DFT results

At the the study of a defect in HSE06 (with r2SCAN+rVV10's lattice and size correction) level, a H interstitial defect in beta-NbON shows a HSE06 formation energy of H_i⁺ at the VBM (H2 gas reference) of -0.92 eV.